free-standing (010) slab of monoclinic (P21/c) ZrO2 with 6 cation layers, NH3 uptake: 1 per 27 Å² per face
functional: HSE06 on r²SCAN+rVV10 geometries
remark: not checked against measurements; sensitive to the arrangement of H; the k-mesh can miss a band edge
ionisation energy (mean of both faces): 6.94 eV
electron affinity (mean of both faces): 1.97 eV
computed band gap (counting any surface states): 4.97 eV

the reaction Si2H6* → 2 SiH3* on Ni/Si-terminated NiSi(111) precovered with 2.6 Si per nm², 1.16 nm² cell
functional: harmonic transition-state theory on optB88-vdW//rev-vdW-DF2
remark: the same calculation in rev-vdW-DF2 missed its lab check on clean surfaces' barriers
log10 of the forward rate constant in s⁻¹ (200 °C): 1.6
log10 of the forward rate constant in s⁻¹ (300 °C): 3.1
log10 of the forward rate constant in s⁻¹ (400 °C): 4.1
log10 of the backward rate constant in s⁻¹ (300 °C, per site at unit coverages): -4.9
log10 of the reaction probability per collision from the gas (300 °C): -8.1

polar o-Hf0.5Zr0.5O2 with 6.25% of the cations replaced by Sc and 1.56% of the O sites left vacant as compensation, (111) film, -3% biaxial strain, Hf15Zr15Sc2O63 SQS cell, homogeneous polarization switching via the tetragonal phase
functional: r²SCAN+rVV10
remark: not checked against measurements
energy of the reversed state relative to the start, with the dopants left in place: 2.2 meV per formula unit
spontaneous polarization (half the charge switched along c): 54.1 μC/cm²
spontaneous polarization (normal to the film): 32.6 μC/cm²

amorphous HfO2 on amorphous In3GaZn2O8, O atom (bonded to 1 Ga at 1.91 Å, 1 In at 2.16 Å and 1 Hf at 2.27 Å; 2.9 Å from the defect's centre; 2.1 Å into the amorphous In3GaZn2O8 from the interface) at N on O's site with added H (charge 0; 2.4 Å into the amorphous In3GaZn2O8 from the interface) in a stack
functional: HSE06 ΔSCF
remark: atoms' shifts narrowly missed their lab check; one small model of the interface; a lower structure may be missing
core-level O 1s binding-energy shift (relative to the mean line inside the amorphous In3GaZn2O8 without the defect): -0.17 eV

zinc interstitial in amorphous ZrO2, total charge +2, sample mean over the set of cells
functional: r²SCAN
remark: a learned potential made the glass
Bader charge of Zn (at the transition state of migration): 1.26 e
net spin moment (at the transition state of migration): 0 μB
distance from Zn to its nearest atom (at the transition state of migration): 1.81 Å
strain energy of the glass (at the transition state of migration): 3.61 eV

fcc Cu, substitutional S atom
functional: r²SCAN
remark: the same calculation in PBEsol missed its lab check
isotropic principal value of the elastic dipole (positive if it expands the crystal): 4.1 eV

a 6-atom Ir cluster on bare monoclinic HfO2(-111), lowest form found, unreacted with the surface
functional: HSE06+D3(BJ)//r²SCAN+rVV10
remark: the same calculation in r2SCAN+rVV10 missed its lab check; rests on an intact structure that is metastable against reacting with the surface
binding energy per atom against isolated adatoms (positive if bound): 1.96 eV
binding energy per atom against free atoms (positive if bound): 4.69 eV
energy to split into adsorbed clusters of 4 and 2 atoms: 2.32 eV

ruthenium interstitial in amorphous Zr2Al2O7, mean of per-cell minimum-energy sites
functional: PBEsol on r²SCAN geometries
remark: not checked against measurements; a learned potential made the glass
transition level above valence band (+4/+3): 0.79 eV
transition level above valence band (+3/+2): 1.59 eV
transition level above valence band (+2/0): 2.04 eV
transition level above valence band (0/-1): 3.62 eV

oxygen-deficient HfO2 in the antipolar Pbca phase, with 1.56% of oxygen sites empty and no charge compensation, lattice-matched to the (001) plane of the polar phase at +2% biaxial strain, in its own lowest-energy orientation, Hf32O63 supercell
functional: HSE06 on r²SCAN+rVV10 geometries
remark: not checked against measurements
highest filled level relative to the polar Pca21 film's (aligned at the anions): -0.07 eV
lowest empty level relative to the polar Pca21 film's (aligned at the anions): -0.07 eV

180° DW on (010) in o-Hf0.5Zr0.5O2 (Pca21), with the tetragonal pattern reversed and the polar layers in register, which is locally Pbca, cations ordered in planes that alternate along c, at -2% biaxial strain across the polar axis
functional: r²SCAN
remark: not checked against measurements
change in polarization across the wall (with oxygen crossing the cation plane): 133.3 μC/cm²

InGaZnO4 in a low-density amorphous state at 5.24 g/cm³, O atom (bonded to 1 Ga and 2 Zn; 2.96 Å from the defect) at an O vacancy holding two H (charge +2; as one H on metal and a hydroxyl; the missing O was bonded to 2 Ga and 1 Zn; nearest metals Ga at 1.8 Å, Zn at 2.0 Å, Ga at 2.7 Å, Zn at 3.1 Å and Zn at 3.6 Å)
functional: r²SCAN
remark: not checked against measurements; a learned potential made the glass; without the cell's charged background, about 0.2 eV higher per unit of positive charge; with the core hole its sign may differ
initial-state O 1s binding-energy shift (relative to its element's mean in the defect-free film): 0.21 eV
initial-state O 1s binding-energy shift (relative to the same atom without the defect): 0.46 eV

gaseous Ti(SMe)4, name: tetrakis(methanethiolato)titanium
functional: PBE0-D3(BJ)//ωB97X-D3(BJ)
remark: not checked against measurements
vertical ionization energy: 8.39 eV
adiabatic ionization energy (the cation is rearranged): 7.84 eV
vertical electron affinity: 1.44 eV
adiabatic electron affinity: 2.03 eV
anion vertical detachment energy: 2.36 eV

aqueous cleavage of the Si-O bond of SiF3-OAs(OH)2 (a cluster model of arsenic-doped oxide) by acid hydrolysis with H3O⁺, 3 additional explicit H₂O, etchant at 1 mol L⁻¹, associative reaction path
functional: PBE0-D3(BJ)/SMD//B3LYP-D4
remark: this method missed its lab check; probably too high, as the hydronium must stay beside the bond
Gibbs energy of the fourth transition state relative to the separated reactants (Si-O breaks, 25 °C): 52.7 kJ/mol
Gibbs energy of the product complex relative to the separated reactants (25 °C): 31.4 kJ/mol

monoclinic Ga2O3, Li-on-Ga substitution, 4i site, CN = 4 (O), mean d = 1.85 Å
functional: HSE
remark: this charge state isn't settled
distance from the Li atom to its nearest neighbour, O (charge +3): 1.81 Å
displacement of the Li atom from the lattice site (charge +3): 1.53 Å
distance from the Li atom to its nearest neighbour, O (charge +2): 1.79 Å
displacement of the Li atom from the lattice site (charge +2): 1.26 Å
distance from the Li atom to its nearest neighbour, O (charge +1): 1.83 Å
displacement of the Li atom from the lattice site (charge +1): 0.18 Å

second transition state for Si–N bond breaking in aqueous silicon nitride etching by H2O with the aid of H2SO4 (cluster model Si(OH)3-NHSiH3), 3 further explicit waters, etchant at 1 mol/L, its parts already together, associative path; at this point: Si-N breaks and H transfer
functional: B3LYP-D4/C-PCM
Si-N distance (bond to the leaving group): 2.146 Å
magnitude of the imaginary frequency: 567 cm-1

Si dangling bond (backed by one Ge, one O and one Si) near the interface of HfO2/SiO2 on Si0.75Ge0.25(001) strained to Si, 0.6 Å into the Si0.75Ge0.25 from interface 1, the upper (001) face of Si0.75Ge0.25 against SiO2, total charge +1, reaction: Si-H + H on an anion → bare Si + H2
functional: r²SCAN + harmonic transition-state theory
remark: one path at one site in one model; the reactants have a lower arrangement; only H's modes are counted, with one too many at the saddle; no tunnelling; the same calculation in HSE06 missed its lab check
kinetic isotope effect on the forward rate, hydrogen over deuterium (at 125 °C): 1.8
kinetic isotope effect on the forward rate, hydrogen over deuterium (at 400 °C): 1.3